CaFe₂Se₄O₁₂ (space group P1, No. 1); r²SCAN+U; elastic stiffness C24 -10.4 GPa; elastic stiffness C25 -2.5 GPa; elastic stiffness C26 -5.8 GPa; elastic stiffness C34 -10.1 GPa; elastic stiffness C35 5.4 GPa; elastic stiffness C36 -5.3 GPa
intermetallic Sc₂Mg (space group P3̄m1, No. 164); DFT-r2SCAN; d_NN(Sc–Sc) 3.20 Å; d_NN(Mg–Mg) 3.27 Å